DFT results

compound & symmetry & system & functional & remark & ideal biaxial strength (first maximum of the true stress) [GPa] & nominal equibiaxial strain at the stress maximum [%] & ideal strength normalized by the biaxial modulus \\
\hline
Co & P63/mmc & in biaxial tension in (0001), equal strains in the plane, free along its normal & PBEsol & not checked against measurements & 28.1 & 12 & 0.052 \\